First-principles data

substitutional S on the Co sublattice at the Σ5 (310)/[001] STGB in fluorite CoSi2, Γ = 1/0.89 atoms/nm² by PBEsol (remark: not checked against measurements; a lower, rearranged form isn't counted) → minimum segregation energy over all sites, relative to a substitutional site in bulk CoSi2 (negative if bound) -0.31 eV
P substituting for Co at the coincidence interface of Si-terminated CoSi2(111) with N-terminated wurtzite AlN(000-1), substituting for Co 1.4 Å from the interface plane, one solute atom per 1.10 nm², matched at 9:13 surface cells, rotated by 13.9°, AlN strained by 0.7% and 0.7% by r²SCAN (remark: not checked against measurements; an idealized interface, with no sites tried inside the AlN; the solute relaxes over 1 Å off that site) → segregation energy relative to a substitutional site in bulk CoSi2 (negative = favorable segregation) -0.05 eV